Calculated properties

| compound | symmetry | system | theory | remark | result |
|---|---|---|---|---|---|
| θ-tantalum nitride | P-6m2 | migration of the Mo_Ta–Vac_Ta pair, path: the lowest for long-range travel within one plane | RPBE | a rival form or path lies close; not checked against measurements | pressure derivative of the migration barrier, dE_m/dP 5.5 Å3; strain derivative of the migration barrier for biaxial strain in the (001) plane (tensile positive) -175 meV/%; min. dE_m/dε over orientations (uniaxial stress ∥ [100], tensile ε > 0) -104 meV/%; upper limit over orientations of the slope of hopping barrier versus tensile strain, uniaxial loading along [100] 23 meV/% |
| bare Mo(110) | - | one impact of a neutral 75 eV Ar atom, incident along the normal, aimed at a point 0.1 Å from the middle of the widest gap between the top atoms, on a line that passes 1.56 Å from Mo at the top and 1.72 Å from Mo at the top, slab at 0 K, at the moment of the greatest force on the projectile | RPBE on r2SCAN geometries | not checked against measurements; one trajectory, not a mean | PE vs. resting slab + distant projectile 45.95 eV |
| reaction Ir(EtCp)(CO)2* → Ir(cyclo[C(CHCH3)CHCHCHCH])(CO)2* + H* on Ir(111) precovered with 5.6 NH per nm² | - | A = 1.61 nm² | RPBE//rev-vdW-DF2 | the layer rearranges into a higher form than its reference, and a lower one may exist; an adsorbate's ring lies on the surface, and has nearly left its metal; the layer has a lower arrangement that the search missed; the search may have missed a lower arrangement of the layer | activation barrier relative to the adsorbed reactant 0.90 eV |
| hydroxylated h-La2O3(0001) with 10.0 OH nm⁻² | - | Si atom (in Cl3Si; bonded to 3 Cl, and to O of the surface) of reacted SiCl4 (split into Cl3Si (on O) and Cl (on La)), surface coverage 0.83 nm⁻² | PBEsol ΔSCF on r2SCAN+rVV10 geometries | not checked against measurements; one of several forms of this termination; the surface is metastable, as it has a lower form; other products may be lower; a little less sure, as it converged slowly | Si 2p3/2 CLS relative to Si coordinated to 4 Cl in an isolated SiCl4 molecule -3.47 eV |
| tetragonal (P42/nmc) HfO2 with Al on 6.25% of the cation sites and P on 6.25% of the cation sites | - | stress-free, one quasi-random Hf28Al2P2O64 cell | r2SCAN+rVV10 | the tetragonal cell is distorted, and is tetragonal only on average | average Bader charge per P atom 3.88 e |
| GaN | P63mc | cleavage through a sheet of Al on Ga sites in the (10-10) plane, wurtzite structure, 1.51 Al per nm² or 1 per 4 primitive cells of the plane, neutral cell, cut between atomic planes 1.84 Å apart, with Ga and N outermost on both sides | r2SCAN | not checked against measurements | change in relaxed cleavage energy per aluminum atom (energy of segregation from the crystal to the cleaved surface, negative means embrittlement) -0.09 eV; relative change in relaxed work of separation with respect to the pure crystal -0.6 %; ideal work of separation to form two relaxed surfaces 3.69 J m⁻² |
| hydroxylated monoclinic-HfO2(-111) carrying 2.3 terminal and 2.3 bridging OH/nm², after 4.6/nm² substitutions of F for OH | - | one impact of a neutral 25 eV Ar atom, θi = 0°, b = 1.81 Å from O at −0.2 Å and 0.91 Å from O at −1.0 Å relative to the top, T_slab = 0 K, depth positive below the host's top atom and negative above | r2SCAN molecular dynamics | one trajectory, not a mean | ΔE_pot at 1.2 fs -0.03 eV; ΔE_pot at 7.1 fs -0.05 eV; ΔE_pot at 13 fs 0.04 eV; ΔE_pot at 18.9 fs 0.85 eV; ΔE_pot at 24.9 fs 4.70 eV; ΔE_pot at 32.8 fs 14.63 eV |
| amorphous In-Zn-O with In:Zn = 2:1 | - | Zn atom (bonded to 4 O; to 5 O without the defect; 3.58 Å from the defect) at interstitial H (charge -1; as H on metal; nearest metals In at 2.0 Å, In at 2.1 Å, In at 2.8 Å, In at 3.0 Å and Zn at 3.0 Å) | r2SCAN | not checked against measurements; a learned potential made the glass; usually not the lowest form at this charge; includes a lasting rearrangement of the glass; without the cell's charged background, about 0.2 eV higher per unit of positive charge; with the core hole its sign may differ | initial-state Zn 1s core-level binding energy shift relative to the Zn average in the defect-free film 0.27 eV; initial-state Zn 1s core-level shift (CLS) from the same atom's binding energy in the pristine structure 0.29 eV |
| Si-O scission by HF(aq) + H3O⁺(aq) in Si(OH)3-OGa(OH)2(H2O) (Ga silicate cluster) | - | 1 M pre-complexed etchant, +3 explicit H2O, associative route | LC-ωPBE-D3(BJ)/SMD//B3LYP-D4 | this method missed its lab check; includes the metal's uptake of water; the metal may hold too few waters; forms with a further bridge, which can be much lower, were left out | Gibbs free energy change for forming the third intermediate (adduct) from the isolated reactants at 25 °C -8.1 kJ mol⁻¹; ΔG‡ of TS4 (H transfer) measured from the separated reactants at 25 °C -3.8 kJ mol⁻¹; free energy ΔG of the fourth reaction intermediate referenced to infinitely separated reactants (adduct, 25 °C) -31.9 kJ mol⁻¹; Gibbs energy at 25 °C of the fifth transition state, in which the silicon–oxygen bond breaks, measured from the separate reactants 2.1 kJ mol⁻¹; ΔGPC relative to isolated reactants (T = 25 °C) -28.1 kJ mol⁻¹ |
| monoclinic zirconium dioxide | - | complex formed by substitutional Sc on the Zr site and substitutional Nb on the Zr site, minimum-energy configuration at every charge state | DD-r2SCAN | not checked against measurements | relaxation volume in charge state 0 -4.6 Å3; rate of change of formation energy with (001) in-plane biaxial tensile strain at charge 0 94 meV/%; strain derivative of the defect formation energy under uniaxial tension along [100], charge state 0 25 meV/% |
| Ni(C2H5)Cl adspecies on the Al termination of Ni2Al3(10-11) | - | - | rev-vdW-DF2 | - | sum of net atomic Bader charges over the adsorbate -2.80 e; work function change upon adsorption at one adsorbate per 1.21 nm² 0.24 eV; highest harmonic wavenumber of the adsorbate 2967 cm^-1 |
| substitutional P on the Ru site at the Σ5(210)[001] symmetric tilt grain boundary of CsCl-type RuAl | - | 2.51 solute atoms/nm² | r2SCAN + Landauer transport | this method missed its lab check on pure metals' clean boundaries; the solute changed the boundary's structure; may not be converged | additional specific resistance due to the solute 0.83 fΩ m²; specific resistance (resistance × area) 2.64 fΩ m²; mean electron reflection probability 77.9 %; areal Landauer conductance 0.2952 ×10¹⁵ S/m² |